beta-Li3PO4 [Pmn21] / GGA-PBE / longest distance from Li to its first shell of neighbours 2.037 Å